Task: estimate the ωB97M-V/SMD//B3LYP-D4 with no outer waters result for aqueous [In(C4H5NO4)(H2O)4]⁺ (capped trigonal prismatic, singlet, ligand bound by 1 amine N and 2 carboxyl O; ligand, in any protonation state: iminodiacetate).
Answer: IAO charge on In 1.58 e, intrinsic atomic orbital charge on the iminodiacetate ligand -1.24 e, mean q_IAO per H₂O ligand 0.16 e and highest IAO charge on any H atom 0.438 e